First-principles data

| Compound | Case | Method | Remark | ΔE$_B$(In 1s, initial state) with respect to the pristine-film In average [eV] | Defect-induced initial-state shift in the In 1s binding energy of the same atom [eV] |
|---|---|---|---|---|---|
| amorphous InGaZnO4 | In atom (bonded to 5 O and 1 H; to 6 O without the defect; 2.07 Å from the defect) at an O vacancy holding two H (charge +2; as one H on metal and a hydroxyl; the missing O was bonded to 2 In, 1 Ga and 1 Zn; nearest metals Ga at 2.0 Å, In at 2.2 Å, Zn at 2.5 Å, In at 2.5 Å and Zn at 3.2 Å) | r2SCAN | not checked against measurements; a learned potential made the glass; without the cell's charged background, about 0.2 eV higher per unit of positive charge; with the core hole its sign may differ | 0.27 | 0.35 |